Crystal, Space group, Case, Theory, Remark, Result
RhGa₃, #136, electrons as charge carriers, r2SCAN+SOC, "The undoped crystal's own electrons and holes change the coefficient by 10 μV/K or more up to 10²¹ per cm³ at 300 K, up to 10²¹ at 600 K and up to 10²¹ at 900 K, and the second set's often at heavier doping and lower temperature too. Those values, of which some even have their sign reversed, hang on the overlap, and on giving electrons and holes the same relaxation time. HSE06 gives these bands no gap", absolute Seebeck coefficient S(T = 900 K) at doping level N = 1e+18 cm⁻³ -11 uV/K; absolute Seebeck coefficient S(T = 900 K) at doping level N = 1e+19 cm⁻³ -11 uV/K; absolute Seebeck coefficient S(T = 900 K) at doping level N = 1e+20 cm⁻³ -13 uV/K; absolute Seebeck coefficient S(T = 900 K) at doping level N = 1e+21 cm⁻³ -34 uV/K
D022 tantalum trialuminide, -, holes, r2SCAN+SOC, "The undoped crystal's own electrons and holes change the coefficient by 10 μV/K or more up to 10²¹ per cm³ at 300 K, up to 10²¹ at 600 K and up to 10²¹ at 900 K, and the second set's often at heavier doping and lower temperature too. Those values, of which some even have their sign reversed, hang on the overlap, and on giving electrons and holes the same relaxation time. HSE06 gives these bands no gap", absolute Seebeck coefficient S(T = 900 K) at doping level N = 1e+18 cm⁻³ -7 uV/K; absolute Seebeck coefficient S(T = 900 K) at doping level N = 1e+19 cm⁻³ -6 uV/K; absolute Seebeck coefficient S(T = 900 K) at doping level N = 1e+20 cm⁻³ -1 uV/K; absolute Seebeck coefficient S(T = 900 K) at doping level N = 1e+21 cm⁻³ 41 uV/K
K2Hg3Ge2S8, C2, electrons, r2SCAN+SOC, -, absolute Seebeck coefficient S(T = 900 K) at doping level N = 1e+18 cm⁻³ -535 uV/K; absolute Seebeck coefficient S(T = 900 K) at doping level N = 1e+19 cm⁻³ -339 uV/K; absolute Seebeck coefficient S(T = 900 K) at doping level N = 1e+20 cm⁻³ -159 uV/K; absolute Seebeck coefficient S(T = 900 K) at doping level N = 1e+21 cm⁻³ -51 uV/K
Hf₃PN₆, #36, holes, r2SCAN+SOC, "The undoped crystal's own electrons and holes change the coefficient by 10 μV/K or more up to 10²¹ per cm³ at 300 K, up to 10²¹ at 600 K and up to 10²¹ at 900 K, and the second set's often at heavier doping and lower temperature too. Those values, of which some even have their sign reversed, hang on the overlap, and on giving electrons and holes the same relaxation time. r2SCAN can close a real gap. HSE06 gives these bands no gap", absolute Seebeck coefficient S(T = 900 K) at doping level N = 1e+18 cm⁻³ -3 uV/K; absolute Seebeck coefficient S(T = 900 K) at doping level N = 1e+19 cm⁻³ -3 uV/K; absolute Seebeck coefficient S(T = 900 K) at doping level N = 1e+20 cm⁻³ -4 uV/K; absolute Seebeck coefficient S(T = 900 K) at doping level N = 1e+21 cm⁻³ -8 uV/K
half-Heusler niobium iron antimonide, -, electrons as charge carriers, r2SCAN+SOC, "The undoped crystal's own electrons and holes change the coefficient by 10 μV/K or more up to 10¹⁸ per cm³ at 600 K and up to 10¹⁹ at 900 K, and the second set's often at heavier doping and lower temperature too. Those values hang on the gap, and on giving electrons and holes the same relaxation time. HSE06 gives these bands a gap of 1.25 eV", absolute Seebeck coefficient S(T = 900 K) at doping level N = 1e+18 cm⁻³ -241 uV/K; absolute Seebeck coefficient S(T = 900 K) at doping level N = 1e+19 cm⁻³ -374 uV/K; absolute Seebeck coefficient S(T = 900 K) at doping level N = 1e+20 cm⁻³ -223 uV/K; absolute Seebeck coefficient S(T = 900 K) at doping level N = 1e+21 cm⁻³ -86 uV/K
Ba₃Hf₂TiO₉, #164, electrons as charge carriers, r2SCAN+SOC, -, absolute Seebeck coefficient S(T = 900 K) at doping level N = 1e+18 cm⁻³ -771 uV/K; absolute Seebeck coefficient S(T = 900 K) at doping level N = 1e+19 cm⁻³ -572 uV/K; absolute Seebeck coefficient S(T = 900 K) at doping level N = 1e+20 cm⁻³ -375 uV/K; absolute Seebeck coefficient S(T = 900 K) at doping level N = 1e+21 cm⁻³ -183 uV/K
Hf2Se3S, P-3m1, holes, r2SCAN+SOC, "The undoped crystal's own electrons and holes change the coefficient by 10 μV/K or more up to 10¹⁹ per cm³ at 900 K, and the second set's often at heavier doping and lower temperature too. Those values hang on the gap, and on giving electrons and holes the same relaxation time. r2SCAN usually makes a gap too narrow. HSE06 gives these bands a gap of 1.05 eV", absolute Seebeck coefficient S(T = 900 K) at doping level N = 1e+18 cm⁻³ 184 uV/K; absolute Seebeck coefficient S(T = 900 K) at doping level N = 1e+19 cm⁻³ 421 uV/K; absolute Seebeck coefficient S(T = 900 K) at doping level N = 1e+20 cm⁻³ 262 uV/K; absolute Seebeck coefficient S(T = 900 K) at doping level N = 1e+21 cm⁻³ 100 uV/K
Mg2Te3O8, C2/c, electrons, r2SCAN+SOC, -, absolute Seebeck coefficient S(T = 900 K) at doping level N = 1e+18 cm⁻³ -769 uV/K; absolute Seebeck coefficient S(T = 900 K) at doping level N = 1e+19 cm⁻³ -571 uV/K; absolute Seebeck coefficient S(T = 900 K) at doping level N = 1e+20 cm⁻³ -372 uV/K; absolute Seebeck coefficient S(T = 900 K) at doping level N = 1e+21 cm⁻³ -174 uV/K
Sn(PO₄)F, #62, electrons as charge carriers, r2SCAN+SOC, -, absolute Seebeck coefficient S(T = 900 K) at doping level N = 1e+18 cm⁻³ -546 uV/K; absolute Seebeck coefficient S(T = 900 K) at doping level N = 1e+19 cm⁻³ -349 uV/K; absolute Seebeck coefficient S(T = 900 K) at doping level N = 1e+20 cm⁻³ -166 uV/K
palladium pyrophosphate, #15, electrons as charge carriers, r2SCAN+SOC, "The undoped crystal's own electrons and holes change the coefficient by 10 μV/K or more up to 10¹⁸ per cm³ at 900 K, and the second set's often at heavier doping and lower temperature too. Those values hang on the gap, and on giving electrons and holes the same relaxation time. r2SCAN usually makes a gap too narrow. HSE06 gives these bands a gap of 2.85 eV", absolute Seebeck coefficient S(T = 900 K) at doping level N = 1e+18 cm⁻³ -643 uV/K; absolute Seebeck coefficient S(T = 900 K) at doping level N = 1e+19 cm⁻³ -568 uV/K; absolute Seebeck coefficient S(T = 900 K) at doping level N = 1e+20 cm⁻³ -375 uV/K; absolute Seebeck coefficient S(T = 900 K) at doping level N = 1e+21 cm⁻³ -184 uV/K
Cs₂LiPO₄, #36, holes, HSE06+SOC, "The holes are so heavy that they may hop rather than move in bands, which the calculation assumes", absolute Seebeck coefficient S(T = 900 K) at doping level N = 1e+18 cm⁻³ 855 uV/K; absolute Seebeck coefficient S(T = 900 K) at doping level N = 1e+19 cm⁻³ 657 uV/K; absolute Seebeck coefficient S(T = 900 K) at doping level N = 1e+20 cm⁻³ 459 uV/K; absolute Seebeck coefficient S(T = 900 K) at doping level N = 1e+21 cm⁻³ 261 uV/K
STO, #74, holes, HSE06+SOC, -, absolute Seebeck coefficient S(T = 900 K) at doping level N = 1e+18 cm⁻³ 847 uV/K; absolute Seebeck coefficient S(T = 900 K) at doping level N = 1e+19 cm⁻³ 649 uV/K; absolute Seebeck coefficient S(T = 900 K) at doping level N = 1e+20 cm⁻³ 450 uV/K; absolute Seebeck coefficient S(T = 900 K) at doping level N = 1e+21 cm⁻³ 253 uV/K